Calculated properties

[r2SCAN] RuAl (CsCl prototype), Σ5 (310)[001] symmetric tilt GB, Cu on Al site, 1 solute atom per 0.84 nm² (remark: not checked against measurements): change in ideal work of separation per segregant atom, Rice-Wang thermodynamic model, segregant at its most favourable site on either fracture surface (negative if embrittling) = 0.17 eV, solute-induced change in work of separation, with the solute at its most stable site on either fracture surface = 0.03 J/m2, surface segregation energy from a substitutional site in bulk RuAl, solute at its most stable site on either fracture surface (negative if bound) = -0.66 eV
[RPBE] interstitial N at the coincidence interface of B20 CoSi(001) with TiN(001), A = 0.77 nm² per solute, coincidence lattice of 4:9 surface meshes, azimuthal rotation 0°, TiN strained by -2.4% and -2.4% (remark: the same calculation in r2SCAN missed its lab check; an idealized interface, with no sites tried inside the TiN; the interface was relaxed in a higher electronic state; the host has moments that may be an artifact): change in ideal work of separation per segregant atom, Rice-Wang thermodynamic model, segregant on the CoSi fracture surface (negative if embrittling) = 0.19 eV